r2SCAN+rVV10 gives CF2 adsorbed on bare Nb(110) (coverage 0.81 per nm², intact) (remark: at best metastable, as a reacted form is lower in r2SCAN+rVV10) a shortest bond from adsorbate C to surface Nb of 2.13 Å, a shortest bond from adsorbate F to surface Nb of 2.35 Å and a largest change in C-F bond length on adsorption of 0.125 Å.